Simulation summary

Within PBE0-D3(BJ)//ωB97X-D3(BJ), the gas-phase reaction between Ga(C2H5)3 and atomic H yielding Ga(C2H4)(C2H5)2 and H2 by abstraction (remark: the same calculation in ωB97M-V missed its lab check on activation energies) is found to have a H(TS) − H(separated reactants) at 298 K on the doublet (S = 1/2) surface of 2.5 kJ mol⁻¹.
the gas-phase reaction Al(CH3CH(CH3)O)(CH3)2 + SiH3NHSiH3 → Al(N(SiH3)2)(CH3)2 + CH3CH(CH3)OH (second reactant: a molecular model of an imide bridge; surface modeled: silicon nitride) was studied in PW6B95-D3(BJ)//ωB97X-D3(BJ) (remark: not checked against measurements; the saddle lies below the separated products), where its activation enthalpy at 298 K relative to the separated reactants on the singlet surface equals -29.9 kJ mol⁻¹.
the gas-phase reaction TaF4(OtBu) → TaF4(OH) + Me2C=CH2 was studied in ωB97M-V//PBE0-D3(BJ) (remark: not checked against measurements), where its ΔH^‡(298 K), single step equals 145.9 kJ mol⁻¹, its one-step Gibbs energy of the transition state relative to the reactants at 298 K and 1 bar equals 141 kJ mol⁻¹, its one-step Gibbs energy of the transition state relative to the reactants at 500 K and 1 bar equals 137 kJ mol⁻¹ and its one-step Gibbs energy of the transition state relative to the reactants at 700 K and 1 bar equals 134 kJ mol⁻¹.
Within CCSD(T)//PBE0-D3(BJ), the gas-phase reaction Si3H8 → Si(SiH3)2 + H2 (remark: the same calculation in ωB97M-V missed its lab check; the saddle lies below the separated products) is found to have a ΔH^‡(298 K), single step of 202.0 kJ mol⁻¹.
Within PW6B95-D3(BJ)//ωB97X-D3(BJ), the gas-phase addition pathway from MoOCl4 + N2H4 to Mo(NH2NH)(OH)Cl4 (remark: not checked against measurements) is found to have an activation enthalpy at 298 K relative to the separated reactants on the singlet surface of 37.9 kJ mol⁻¹.
the gas-phase reaction Al(iPr-amd)I2 → Al(CH3)I2 + CH3CH(CH3)NCNCH(CH3)CH3 (iPr-amd: N,N'-diisopropylacetamidinate) was studied in optB88-vdW//PBE0-D3(BJ) (remark: the same calculation in ωB97M-V missed its lab check on main-group barriers; the saddle lies below the separated products; a bond opens before this saddle, over an unknown barrier), where its ΔH‡_298 (single step) equals 228.8 kJ mol⁻¹.
Within PBE0-D3(BJ), the gas-phase reaction Se(NEt2)2 → SeH(NEt2) + EtN=CHMe (remark: not checked against measurements) is found to have a ΔH^‡(298 K), single step of 187.1 kJ mol⁻¹ and a single-step entropy of the transition state relative to the reactants at 298 K and 1 bar of 9 J/(mol K).
Within ωB97M(2)//PBE0-D3(BJ), the gas-phase reaction SiHCl3 + HF → SiFCl3 + H2 (remark: not checked against measurements; the barrier from the reactants' complex may be much higher) is found to have a single-step enthalpy barrier at 298 K from separated reactants of 145.3 kJ mol⁻¹.
Within ωB97M-V//ωB97X-D3(BJ), the gas-phase reaction NH3 + SiCl(OSiH3)3 → HCl + Si(NH2)(OSiH3)3 (second reactant: a molecular model of a chloride; surface modeled: silica) (remark: not checked against measurements) is found to have an activation enthalpy at 298 K relative to the separated reactants on the singlet surface of 30.4 kJ mol⁻¹.
the gas-phase reaction Co(acac)3 + HF → CoF(acac)2 + Hacac (acac: acetylacetonato) was studied in ωB97M-V//PBE0-D3(BJ) (remark: not checked against measurements; the products need a change of spin; the barrier from the reactants' complex may be much higher), where its single-step enthalpy barrier at 298 K from separated reactants equals 105.2 kJ mol⁻¹, its single-step activation free energy from separated reactants at 298 K and 1 bar equals 140 kJ mol⁻¹, its single-step activation free energy from separated reactants at 500 K and 1 bar equals 165 kJ mol⁻¹ and its single-step activation free energy from separated reactants at 700 K and 1 bar equals 190 kJ mol⁻¹.
the gas-phase reaction Hf(CH3O)(MeCp)2(CH3) + cyclo[NHSiH2NHSiH2] → Hf(cyclo[NSiH2NHSiH2])(MeCp)2(CH3) + CH3OH (second reactant: a molecular model of a silazane ring of two Si; surface modeled: silicon nitride) was studied in PBE0-D3(BJ)//ωB97X-D3(BJ) (remark: not checked against measurements; a structure keeps a stray imaginary mode; part of the path wasn't followed, so the barrier may be higher), where its activation enthalpy at 298 K relative to the separated reactants on the singlet surface equals 37.5 kJ mol⁻¹.
the gas-phase reaction AsH2(OMe) → AsH3 + HCHO was studied in PBE0-D3(BJ) (remark: not checked against measurements), where its ΔH^‡(298 K), single step equals 279.4 kJ mol⁻¹ and its single-step entropy of the transition state relative to the reactants at 298 K and 1 bar equals -2 J/(mol K).